Calculated properties

Formula; Space group; Method; Mean Ga NN distance [Å]
InGa₅Al₂N₄P₄; P1; DFT (r2SCAN); 2.042
Ga₆NP₃As₂; Pm; DFT (r2SCAN); 2.194
In2GaAlN2P2; P1; DFT (r2SCAN); 1.983